With MS1, we obtain for SnZnAg in P6_3mc (remark: doubtful: it includes the strain energy of another functional's geometry) a formation energy per atom of 0.09 eV/atom. With PET-OMat-S (machine-learned potential), we obtain for ordered YCoSi0.75Ge0.25 in I4mm a formation energy per atom of -0.73 eV/atom.